Calculated properties

HSE06 on r²SCAN geometries gives an O atom (bonded to 1 In and 3 Ga; to 1 In and 2 Ga without the defect; 3.49 Å from the defect) at an O vacancy (charge +2; the missing O was bonded to 2 In and 2 Ga; nearest metals Ga at 2.3 Å, In at 2.3 Å, Ga at 2.4 Å, In at 2.6 Å and Ga at 3.4 Å) in a-In-Ga-O (cation ratio In:Ga = 3:1) (remark: such values missed their lab check; a learned potential made the glass; includes a lasting rearrangement of the glass) a C_Q (e²qQ/h) of ¹⁷O of 3.54 MHz.

LAK on r²SCAN geometries predicts that a Ga atom (bonded to 4 O; 3.59 Å from the defect) at interstitial H (charge -1; as H on metal; nearest metals Zn at 1.7 Å, Zn at 1.7 Å, Ga at 2.9 Å, Zn at 3.1 Å and Ga at 3.4 Å) in amorphous In-Ga-Zn oxide (In:Ga:Zn = 1:3:6) (remark: such values missed their lab check; a learned potential made the glass; usually not the lowest form at this charge) has a quadrupole interaction constant C_Q of the ⁷¹Ga nucleus of 13.7 MHz.

PBE0-D3(BJ)/SMD//B3LYP-D4 predicts that the aqueous oxidation of the Si-H bond of SiH2(CH3)-H (a cluster model of hydrogen-rich SiC or SiCO) by HO2⁻ (stepwise oxidation mechanism, 3 additional explicit waters, etchant concentration 1 mol/L) (remark: this method missed its lab check) has a Gibbs energy of activation at 25 °C taken as the largest increase from the reactants or any preceding minimum of 74.1 kJ mol⁻¹ and a base-10 logarithm of the per-bond Eyring rate in s⁻¹ at 25 °C and an etchant concentration of 1 mol L⁻¹ of -0.2.

DD-PBE0 on HSE06 geometries predicts that Nb on Zr's site next to Y on Zr's site in monoclinic ZrO2 [P21/c] (charge +1, spin 1/2, about C1 symmetry, nucleus: O with 3 Zr at 2.03 to 2.17 Å, 2.77 Å from the atom with the most spin) has an isotropic ¹⁷O HFCC of -9.21 MHz, an A_dip(¹⁷O) (A∥ = A_iso + 2A_dip) of -10.5 MHz, an e²qQ/h for ¹⁷O of -1.37 MHz and a N↑ − N↓ in the atom's Voronoi cell of 0.061 electrons.

r²SCAN+rVV10 gives the band of the antisymmetric N-C stretch of CH3 bonded to N (mixed with the rock of CH3 bonded to N; the higher in wavenumber of 2 such; 4 modes per cell) at the reacting site after the step Hf(NMe2)4 → Hf(NMe2)3* + NMe2* on uncovered (0001) face of ruthenium (A_cell = 1.0 nm²) (remark: not checked against measurements; the product may have lower forms) an IR band intensity per simulation cell (electric field along the surface normal) of 4.0 km/mol.

r²SCAN+rVV10 gives a surface Al atom (bonded to 3 O, and to O of the adsorbate; 1.5 Å below the adsorbate-free surface's top heavy atom) beside intact adsorbed Ti(OiPr)4 on am-Al2O3 with a surface OH concentration of 7.2 per nm² (θ = 0.45 nm⁻²) (remark: one small patch, and a learned potential made the glass; the surface is metastable, as it has a lower form; a bond of the surface opens) a minimum bond distance r_min(Al–O) of 1.69 Å, a longest Al–O bond length of 1.83 Å and an Al–O bond length to the adsorbate of 1.84 Å.

optB88-vdW//rev-vdW-DF2 gives the reaction Ni(EtCp)2* → Ni(EtCp)* + (EtCp)* on Ni/Si-terminated NiSi(111) precovered with 2.6 N(CH3)2 per nm² (lateral cell area: 1.54 nm²) (remark: the same calculation in rev-vdW-DF2 missed its lab check on clean surfaces' barriers; a lower path may have been missed; only an estimate, as no saddle converged) an intrinsic activation energy of the surface step, from the adsorbed reactant of 1.40 eV.

r²SCAN predicts that the recoil ejection of HfF from the surface of F-substituted a-HfO2 that started with 6.7 OH per nm², with 6.7 F per nm² replacing OH (Hf at z_top − 1.90 Å (z_top = highest atom), HfF kicked as one unit along the outward normal, bonded to the surface via 2 Hf-O and 3 Hf-F, A = 1.19 nm², T = 0 K) (remark: a learned potential made the glass) has an average QTAIM charge of the O atoms directly bonded to it before the impulse of -1.27 e.

RPBE gives Mg diffusion along the Σ5 (210)[001] symmetric tilt grain boundary in fcc Rh (remark: the same calculation in r2SCAN missed its lab check) an energy barrier for migration along [001] of the pair formed by Mg on a Rh site and a Rh vacancy of 1.60 eV, an energy barrier for migration along [1-20] of the pair formed by Mg on a Rh site and a Rh vacancy of 1.87 eV, an Em of the Mg interstitial/interstitialcy along [001] of 1.23 eV and an Em of the Mg interstitial/interstitialcy along [1-20] of 1.54 eV.

r²SCAN+rVV10 gives the reaction O-Sn(tBu)(NMe2)2* + H2O → O-Sn(tBu)(NMe2)(OH)* + HNMe2 (co-reactant's ligand exchange; following O-H* + Sn(tBu)(NMe2)3 → O-Sn(tBu)(NMe2)2* + HNMe2; the grafted Sn is bonded to one O of the surface) on OH-terminated α-cristobalite SiO2(101) with 4.9 OH nm⁻² as single silanols (lateral cell size 1.63 nm²) (remark: so low a frequency is only rough) a lower bound on the magnitude of the unstable-mode frequency at the transition state of 99 cm^-1.

B3LYP-D4/C-PCM predicts that the third intermediate in the aqueous cleavage of the Si-N bond of SiF3-NHBH2 (a cluster model of SiBN) by acid hydrolysis with H3O⁺ (3 further explicit waters, etchant at 1 mol/L, associative path; at this point: adduct) has a Si–N distance to the leaving group of 1.921 Å.

r²SCAN+rVV10 predicts that the etch step (*P)2(*PF)InF → the surface without it + InF(g) (InF leaving; once the site has reacted with 1 F2) on (110)-oriented InP with a clean surface (A = 1.47 nm² per surface cell) (remark: not checked against measurements; the products lie above the transition state; the saddle covers only part of the step) has a reaction barrier of 2.36 eV and an effective activation energy Ea,eff (largest uphill climb from any state to a later one, desorption included) of 2.78 eV.

harmonic transition-state theory on rev-vdW-DF2 gives SiH2Cl2(ads) → SiHCl2(ads) + H(ads) on NiSi2(111) (Si termination, Cl precoverage 8.7 nm⁻²) (lateral cell area: 1.15 nm²) (remark: this method missed its lab check on clean surfaces' barriers; the surface itself rearranges) a log10 of the forward rate constant in s⁻¹ at 200 °C of -8.1, a log10 of the forward rate constant in s⁻¹ at 300 °C of -4.6, a log10 of the forward rate constant in s⁻¹ at 400 °C of -2.1 and a log10 of the reactive sticking coefficient at 300 °C, neglecting site blocking by the layer of -18.4.

GGA-PBEsol gives the band of the symmetric Si-H stretch of SiH2 bonded to Cl and Si (one mode per cell) at the reacting site after the step SiH2Cl2(g) → SiH2Cl* + Cl* (at two neighbouring top atoms (bare Si and bare Si)) on otherwise H-covered Si(111) (1.2 nm² cell) (remark: the product may have lower forms) a harmonic normal-mode frequency of 2131 cm^-1.

DD-PBE0 on r²SCAN geometries gives an extra Ti atom in amorphous AlN (mean over cells' lowest sites) (remark: not checked against measurements; a learned potential made the glass; an electronic state is unsure) a (2+/+) CTL above the VBM of 1.98 eV and a (+/0) CTL above the VBM of 3.02 eV.

r²SCAN + T-matrix gives a Ba substitutional on Si in 3C-SiC (+2 charge state with 4 unpaired e⁻) (remark: not checked against measurements; the defect's scattering is probably a little low; a charged defect's resonance can depend on the cell's size; leaves out scattering by the defect's spin or reorientation) a f_res,min from the phonon scattering phase shifts, sharp or broad resonance of 3.1 THz.

G0W0@ωB97X-D3(BJ)//ωB97X-D3(BJ) gives gaseous Rh(MeCp)(CO)2 (name: dicarbonyl(methylcyclopentadienyl)rhodium) (remark: not checked against measurements) a binding energy of the occupied level numbered 1 from the HOMO, degenerate sets counted once of 7.4 eV, a binding energy of the occupied level numbered 2 from the HOMO, degenerate sets counted once of 8.4 eV, a binding energy of the occupied level numbered 3 from the HOMO, degenerate sets counted once of 9.3 eV, a binding energy of the occupied level numbered 4 from the HOMO, degenerate sets counted once of 9.5 eV, a binding energy of the occupied level numbered 5 from the HOMO, degenerate sets counted once of 10.1 eV and a binding energy of the occupied level numbered 6 from the HOMO, degenerate sets counted once of 10.5 eV.

PBE0-D3(BJ)/SMD//B3LYP-D4 predicts that aqueous-phase scission of the gallium–arsenic bond in Ga(OH)2(H2O)-AsH2 (a molecular model for GaAs) by HCl (via initial addition of the incoming ligand to the metal, 1 M etchant as a preformed complex, 3 added explicit waters) (remark: this method missed its lab check; the change with temperature is unreliable; the metal has fewer neighbors than in many solids, so may react far more easily than its film; the metal may hold too few waters; ωB97M-V's barriers on metals are below measured ones) has a log10 of the Eyring rate constant per bond (s⁻¹) at 80 °C and 1 M preassociated etchant of 2.0.

LAK on r²SCAN geometries gives a Zn atom (neighbours O at 1.91, 1.96, 1.98 and 2.14 Å; nearest metal Ga at 3.17 Å; 2.46 Å from the defect) at interstitial H (charge +1; as a hydroxyl; nearest metals Ga at 2.4 Å, Zn at 2.5 Å, Zn at 2.6 Å, Ga at 2.8 Å and Ga at 3.1 Å) in amorphous Ga-Zn oxide (Ga:Zn = 2:1) (remark: such values missed their lab check; a learned potential made the glass) a nuclear quadrupole coupling constant C_Q of ⁶⁷Zn of -22.5 MHz and a quadrupolar asymmetry parameter ηQ of 0.89.

r²SCAN ΔSCF on r²SCAN+rVV10 geometries gives a surface In atom (bonded to 5 O; 1.5 Å below the adsorbate-free surface's top heavy atom) beside the adsorbed product of the step O-H* + InMe3 → O-InMe2* + CH4 on hydroxylated bixbyite In2O3(111), with 3.4 bridging OH per nm² (coverage 0.56 per nm²) (remark: its lab check passed, but had no case like this; its calibration, in a metal, may not carry over; the product may have lower forms) an EB(In 3d5/2) (adsorbate-free surface E_vac = 0, calibrated to one experimental line) of 448.74 eV.

ωB97M-V//r²SCAN+rVV10 gives the ligand transfer F* + SiHCl(CH3)2 → Cl* + SiHF(CH3)2, which hands Cl to a top Al atom (originally bonded to 5 F) on (01-12) surface of α-AlF3 at its pentacoordinate site (A = 1.92 nm² per surface cell) (remark: not checked against measurements; the ligand ends on another atom) a reaction energy from the most strongly bound state found to the separated products of 1.67 eV.

HSE gives a Co substitutional on Hf in ordered Hf0.5Zr0.5O2 [Pc, #7] (polar orthorhombic phase, Hf and Zr in alternate (001) planes, charge -1, spin 2, about C1 symmetry, nucleus: Hf with 7 O at 2.02 to 2.31 Å, 3.7 Å from the atom with the most spin) (remark: hardly checked against measurements for such a metal; the isotropic part lacks core polarization) a smallest-magnitude principal value of the ¹⁷⁷Hf hyperfine tensor of 1.69 MHz, a hafnium-177 hyperfine interaction tensor eigenvalue with the middle absolute value of 1.74 MHz and a hafnium-177 hyperfine interaction tensor eigenvalue farthest from zero of 2.96 MHz.

HSE predicts that Sc,V-codoped polar orthorhombic HfO2 (Pca2₁) with 6.25% Sc and 6.25% V on the cation sites (fully relaxed, one Hf28Sc2V2O64 special quasirandom structure (SQS), single-domain, x_1 along the long axis and x_3 along P, with P referenced to fluorite) (remark: not checked against measurements) has a substrate-clamped piezoelectric response d33,f along c of -4.84 pm/V.

GGA-PBEsol gives randomly placed Br atoms on Mo sites in Mo [Im-3m] (6.0 per 100 lattice sites) an electronic density of states at the Fermi energy, N(EF) of 0.64 states/(eV atom).

r²SCAN gives an In atom (bonded to 5 O; 3.14 Å from the defect) at interstitial H (charge +1; as a hydroxyl; nearest metals In at 2.7 Å, In at 2.7 Å, In at 2.9 Å, Zn at 3.1 Å and In at 3.1 Å) in amorphous In-Ga-Zn oxide (In:Ga:Zn = 10:1:1) (remark: not checked against measurements; a learned potential made the glass; without the cell's charged background, about 0.2 eV higher per unit of positive charge; with the core hole its sign may differ) an initial-state chemical shift of the In 1s binding energy from its mean in the defect-free film of -0.13 eV and a change in the atom's initial-state In 1s binding energy on introducing the defect of -0.10 eV.

LAK on r²SCAN geometries gives Si-doped InAlP2 (P-4m2, 1.4×10²¹ cm⁻³, 12.5% of Al sites substituted) (ordered alloy supercell, periodic charge-neutral doping, pristine r2SCAN lattice constants, SOC not included) (remark: the same calculation in HSE06 missed its lab check; the sampled k-points may miss some valleys) a m*_opt (undoped host + jellium, same electron concentration) of 0.490 m_0 and an unscreened plasma frequency of the undoped host with the same number of electrons in a jellium background of 1.96 eV.

PBE0-D3(BJ)//ωB97X-D3(BJ) gives the gas-phase dissociation Se(NEt2)(OH) → Se(OH) + NEt2 (remark: not checked against measurements) a bond dissociation energy (BDE) at 0 K of 2.15 eV.

PBEsol on r²SCAN geometries gives Ca_i in amorphous La2Si2O7 (averaged over cells with only the lowest-energy site of each counted) (remark: not checked against measurements; a learned potential made the glass; a charge between them is left out, as it didn't stay on the guest) a (2+/0) CTL above the VBM of 3.59 eV.

PBEsol on HSE06 geometries gives an O vacancy (charge -2; 2.0 Å into the amorphous SiO2 from the interface; nearest its centre are Si at 1.1 Å, Si at 1.5 Å and O at 2.1 Å) in a stack of 4H-SiC(11-20) with an overlayer of SiO2 (remark: atoms' shifts narrowly missed their lab check; one small model of the interface; its carriers may lie in a trap of the stack's own; the defect has rebonded away from its first site) a defect-induced initial-state O 1s core-level shift for one atom 2.8 Å from the defect center of -0.83 eV, a defect-induced initial-state C 1s core-level shift for one atom 2.8 Å from the defect center of -1.15 eV, a defect-induced initial-state Si 2p core-level shift for one atom 3.1 Å from the defect center of -1.49 eV, a defect-induced initial-state Si 2p core-level shift for one atom 3.2 Å from the defect center of -1.16 eV, a defect-induced initial-state O 1s core-level shift for one atom 3.5 Å from the defect center of -0.60 eV and a defect-induced initial-state Si 2p core-level shift for one atom 3.7 Å from the defect center of -0.71 eV.

r²SCAN+rVV10 gives O adsorbed on clean ZrN(100), coverage 14.3 nm⁻² (A = 0.84 nm² per surface cell) (remark: a rebuilt layer, which a real surface needn't reach; from a provisional projection; the slab may be too thin) an average ICOHP of the intact Zr–N back bonds before surface modification (lifted surface Zr bonded to 4 added O) of -3.58 eV and a ⟨ICOHP⟩ of intact Zr–N back bonds after modification (lifted surface Zr carrying 4 added O) of -3.78 eV.

HSE06 (relaxed in HSE06) gives F_O in amorphous In-Zn oxide (In:Zn = 2:1) (O site with Zn–O = 1.90 Å and In–O = 2.05, 2.08 Å before defect formation) (remark: a learned potential made the glass; not checked against measurements; one site in one model; includes a lasting rearrangement of the glass) a Fermi level, counted upwards from the conduction band minimum, at which the ion takes two electrons and parts into a neutral O vacancy and a distant ion (charge +1) of 0.63 eV.

PBE0-D3(BJ)/SMD//B3LYP-D4 predicts that aqueous Ge-O scission with the HF/H3O⁺ pair as the etchant (GeH(SiH3)2-OH cluster for SiGe) (explicit solvation by 3 extra waters, 1 molar etchant in preassociated form, associative channel) (remark: this method missed its lab check; rough, as its top isn't a saddle) has a Gibbs energy of activation at 25 °C taken as the largest increase from the reactants or any preceding minimum of 17.3 kJ mol⁻¹ and a log10 of the Eyring rate constant per bond (s⁻¹) at 25 °C and 1 M preassociated etchant of 9.8.